Simulation summary

- an adlayer of atomic Pt on Si-terminated PtSi(011) (axes b < a < c), 1.58 nm² cell: r²SCAN+rVV10//rev-vdW-DF2 (remark: not checked against measurements) integral formation energy per adsorbate at 0.6 nm⁻², Pt(s) reference 0.51 eV
- gas-phase reaction VH4 + NH3 → VH3(NH2) + H2: PBE0-D3(BJ) (remark: not checked against measurements; the reactants first form a complex; the barrier from the reactants' complex may be much higher) HTS − ΣH(separated reactants) at 298 K, one step -61.2 kJ/mol, entropy change from separated reactants to the transition state of one step (298 K, 1 bar) -140 J/(mol K)
- RuO(OH)₂⁺ + O + 2e⁻ channel in electron ionization of gaseous RuO₂(OH)₂: B2GP-PLYP-D3(BJ)//ωB97X-D3(BJ) (remark: not checked against measurements; spin-contaminated) thermodynamic threshold (T = 0 K) 13.99 eV
- zinc blende gallium monoarsenide in F4̄3m, nearest-neighbor N_{As}–V_{As} pair, charge 0, spin 1/2, about C1 symmetry, nucleus: As with 4 Ga at 2.43 to 2.56 Å, 2.56 Å from the atom with the most spin: r²SCAN on HSE06 geometries (remark: this charge is never the stable one) ⁷⁵As nuclear quadrupole coupling constant 24.8 MHz, local spin population from Voronoi analysis 0.069 electrons
- amorphous Ga₂O₃ (a-Ga₂O₃), O atom (bonded to 3 Ga; 2.83 Å from the defect) (the lower in coupling of 2 such) at an O vacancy holding one H (charge +1; as H on metal; the missing O was bonded to 3 Ga; nearest metals Ga at 1.8 Å, Ga at 2.0 Å, Ga at 2.9 Å, Ga at 3.0 Å and Ga at 3.4 Å): r2SCAN meta-GGA (remark: such values missed their lab check; a learned potential made the glass) oxygen-17 quadrupolar coupling C_Q 5.22 MHz, EFG asymmetry parameter η 0.51
- reaction Ti(CH3)Cl3(g) + 5/2 [AlI3]2(g) + 13/2 H2(g) → Al3Ti(s) + AlCl3(g) + Al(CH3)I2(g) + 13 HI(g): ωB97M(2) with measured sublimation enthalpies and rev-vdW-DF2's formation energy of the solid (remark: the same calculation in ωB97M-V missed its lab check) ΔrH(298 K) 13.23 eV
- Mg/La co-doped SrHfO₃ perovskite (1 Mg replacing Hf and 2 La replacing Sr per 8 f.u.), most stable configuration found, fully relaxed, P1 symmetry, pseudocubic a ≤ b ≤ c, clamped single-domain values at 0 K: r²SCAN+rVV10 with PBEsol's Born charges and ε∞ (remark: this method missed its lab check) lowest principal value of the static dielectric constant κ 25.3, intermediate principal component of the diagonalized static dielectric tensor 25.5, largest principal component of the total (electronic + ionic) static dielectric tensor 29.2
- a 2-atom Co cluster on monolayer MoSe2, lowest heaped or upright form: r²SCAN+rVV10 minimum intra-cluster Co-Co bond length 2.18 Å, distance to the nearest surface Se atom 2.31 Å, overall charge state of the cluster from Bader charge analysis 0.29 e, sum of the Hirshfeld spin moments of the cluster atoms 4.1 μB, adhesion energy of the cluster to the support, without cluster relaxation energy (positive = attractive) 2.14 eV